Computed values

DFT (r2SCAN) run on non-crystalline In–Ga–Zn oxide with [In]:[Ga]:[Zn] = 5:1:3, Zn atom (bonded to 4 O; 2.76 Å from the defect) at an O vacancy (charge +2; the missing O was bonded to 2 In and 2 Zn; nearest metals In at 2.1 Å, Zn at 2.2 Å, In at 2.6 Å, Zn at 2.8 Å and In at 3.4 Å) (remark: such values missed their lab check; a learned potential made the glass; the sign means little, as η is near 1) finished: C_Q (e²qQ/h) of ⁶⁷Zn = 17.5 MHz, quadrupolar asymmetry parameter ηQ = 0.94
rev-vdW-DF2//r2SCAN+rVV10 run on hydroxylated bixbyite Y2O3(111), with 3.1 bridging OH per nm², reaction O-H* + WF6 → O-WF5* + HF (first ligand exchange), 1.94 nm² cell (remark: r2SCAN+rVV10 missed its lab check on barriers; a higher saddle may lie on the way; a more strongly bound state lies off this path; other bonds change too) finished: activation energy with respect to the adsorbed reactant = 1.51 eV
DFT (r2SCAN) run on alpha-Al2O3 [R-3c], Ge on Al's site next to N on O's site, in its lowest form at each charge (remark: not checked against measurements) finished: relaxation volume in charge state +1 with the Fermi level at the valence band maximum = 3.9 Å³, V_rel (q = +1, EF = CBM) = 11.9 Å³
r2SCAN-D4/SMD//B3LYP-D4 with no outer waters run on the aqueous equilibrium [Ge(OH)4] + C9H7NO ⇌ [Ge(C9H6NO)(OH)3] + H2O, ligand, in any protonation state: 8-hydroxyquinolinate (remark: not checked against measurements, and ωB97M-V/SMD's mean absolute error on binding constants is 9.3 log units) finished: log_10 K (25 °C) = 2.2